PBE run on hexagonal Si2W finished: formation energy = -0.3 eV/atom; vs lab value: Si2W (I4/mmm): formation enthalpy = -91.8 kJ/mol